We ran r2SCAN with HSE06 band edges on an Al substitutional on Si in Cu2ZnSiTeS3 (space group Cm, No. 8) (growth conditions giving the lowest defect formation energy) and found that its ΔH_f (E_F = E_VBM + E_g/2) is 0.09 eV.